{"formula": "α-cristobalite SiO2(101) surface with 4.9 single silanol groups per nm²", "case": "gain peak (mostly the bend of OH bonded to Si; the lower in wavenumber of 2 such) in the infrared difference spectrum (after less before, reacting groups only, field normal to the surface, 20 cm-1 line width) of the step O-H* + SiMe3(NC4H8) → O-SiMe2(NC4H8)* + CH4, A_cell = 1.6 nm²", "xc": "r2SCAN+rVV10", "remark": "such values missed their lab check in r2SCAN+rVV10; the product may have lower forms", "harmonic frequency [cm^-1]": 1050}